First-principles data

Task: estimate the r2SCAN+SOC result for GaInSbP [P4/nmm] (remark: doubtful).
Answer: electronic density of states near the Fermi level (within about 0.2 eV) 0.336 states/eV per atom

Q: What does B3LYP give for In<sub>5</sub>As<sub>4</sub>Sb [I-4m2]?
A: The calculated smallest valence-to-conduction band gap at the same k-point is 0.200 eV.